Calculated properties

Ca2Au2Al intermetallic (space group C2/c); r²SCAN; shortest distance between two atoms: 2.606 Å
cerium iron phosphide CeFe2P2 (space group I4/mmm), (100) facet, d_slab = 3.8 Å; GGA-PBEsol; surface energy: 2.0 J/m²
Ir4V2Ti2ScY (space group C222); WC; density of states within about 0.4 eV of the Fermi level: 0.803 states/eV per atom
B2 CoSi, W_Co, with 6.25% tungsten; r²SCAN; lattice constant a: 2.783 Å; mean distance from the doped site to its 8 nearest neighbours: 2.471 Å; change in volume per atom: 2.204 %
cesium beryllium copper sulfide CsBeCuS2 (space group Cmme), Mg_Be, 1 out of 8; HSE12s+SOC; calculated widest gap near the Fermi level: 3.147 eV; calculated gap between filled and empty levels: 3.147 eV
magnesium cadmium silicide Mg7CdSi4 (space group P-43m); SCAN; volume: 21 Å³ per atom
zircon (ZrSiO4), Ni_Zr, 1 out of 6; HSE; calculated widest gap near the Fermi level: 2.014 eV; calculated gap between filled and empty levels: 0.567 eV; net spin moment of the cell: 4 μB; largest spin moment on one atom: 2.033 μB [experimental value: undoped ZrSiO4 (body-centred tetragonal, I41/amd): band gap = 6.5 eV (approximate experimental value)]
Ni4CoAu2In3 intermetallic (space group Pm); optB88-vdW; net moment: 0.2 μB per atom
FrAt (110) surface (space group Pm-3m), d_slab = 6.6 Å; GGA-PBEsol; ionization potential: 4.8 eV
MgAg2Cu intermetallic (space group Fmmm); r²SCAN; density of states within about 0.4 eV of the Fermi level: 0.276 states/eV per atom
MoWSTe3 (space group Pm), I_Te (site 3 of 6), 1 out of 12; LDA; density of states within about 0.4 eV of the Fermi level: 0.358 states/eV per atom
BaRhCuSn2 intermetallic (space group F222); GGA-PBEsol (remark: doubtful: it relaxed to a cell whose proportions differ from the given one's by over 8%); volume: 24 Å³ per atom
Cd3HgTe4 (space group Amm2); LDA; calculated gap between filled and empty levels: 0.000 eV
AlZnAsSe (space group R3m); r²SCAN; hole mass (harmonic mean over directions): 0.283 m_e
Zr5GaSn2 intermetallic (space group I4/mcm), (100) facet, d_slab = 11.1 Å; GGA-PBEsol; surface energy: 1.7 J/m²
MoRu3Al2 intermetallic (space group Cmmm); r²SCAN+rVV10; density of states within about 0.4 eV of the Fermi level: 0.338 states/eV per atom
zinc indium sulfide Zn2In2S5 (space group R3m), atomically thin sheet, 1 layer thick; vdW-DF-cx; energy of formation: -0.6 eV per atom
MgAu5Ag2 intermetallic (space group C2/m), V_Mg^0, 32-atom simulation cell; GGA-PBEsol; density of states within about 0.4 eV of the Fermi level: 0.293 states/eV per atom
Sc2In3AlN6 (space group Pmm2); r²SCAN; lattice constant a: 3.178 Å; lattice constant b: 4.552 Å; lattice constant c: 9.576 Å
TiTaCo2AlNi3 (space group Pmm2); GGA-PBEsol; density: 9.443 g/cm³; mean distance to the nearest neighbour: 2.488 Å; mean distance from Al to its 12 nearest neighbours: 2.623 Å; mean distance from Ni to its 12 nearest neighbours: 2.582 Å
WMn4Ru intermetallic (space group F-43m), Hf_W, 1 out of 4; LDA (remark: doubtful: it includes the strain energy of another functional's geometry); substitution energy: -0.3 eV
Cd4HgS2Se3 (space group R3m), (11-20) surface, 4.2 Å film; r²SCAN; surface energy: 0.3 J/m²
FeIr3Ga2 intermetallic (space group P4/mmm), (101) facet, d_slab = 11.4 Å; GGA-PBEsol; mean distance to the nearest neighbour: 2.533 Å; distance between the film's outermost nuclei: 10.30 Å; shortest distance between two atoms: 2.473 Å
Zr4CoAg intermetallic (space group P4/mmm), (110) facet, d_slab = 4.5 Å; PBEsol+DMFT; largest lasting moment of a d shell in the paramagnet: 0.162 μB; largest instantaneous moment of a d shell: 1.466 μB; mass enhancement of the quasiparticles: 1.069